Simulation summary

[rev-vdW-DF2] Si(100)-(2×1), with one NH2 and one H on each dimer, and every NH2 on the same side of the row, band of the Si-H stretch of SiH bonded to three Si (one mode per cell) at the reacting site after the step N-H* + Hf(NEtMe)4 → N-Hf(NEtMe)3* + HNEtMe, 1.2 nm² cell (remark: the product may have lower forms): average length of the stretching bonds = 1.503 Å